ZrC (No. 225), palladium impurity atoms dissolved, chemical potentials bounded by the elemental phases or spontaneous vacancy formation, competing compounds not considered
functional: RPBE on r2SCAN geometries
remark: the same calculation in r2SCAN missed its lab check; this route is in doubt
activation energy for Zr-vacancy-mediated diffusion at equilibrium under Zr-rich conditions, referenced to the most stable site: 10.07 eV
C-rich equilibrium activation enthalpy of diffusion via V_Zr, with its most stable site as the zero of energy: 7.44 eV

ZrN (No. 225), scandium impurity atoms dissolved, chemical potentials bounded by the elemental phases or spontaneous vacancy formation, competing compounds not considered
functional: optB86b-vdW on r2SCAN geometries
remark: the same calculation in r2SCAN missed its lab check
activation energy for Zr-vacancy-mediated diffusion at equilibrium under Zr-rich conditions, referenced to the most stable site: 7.27 eV
N-rich equilibrium activation enthalpy of diffusion via V_Zr, with its most stable site as the zero of energy: 4.45 eV